Computed values

a-InGaZnO₄ (cooling rate 270 K/ps), In atom (bonded to 5 O at 2.10 to 2.23 Å), pristine structure from quench run 4 by HSE06 on r2SCAN geometries (remark: such values missed their lab check, which had only other elements; a learned potential made the glass) -> ¹¹⁵In C_Q -69 MHz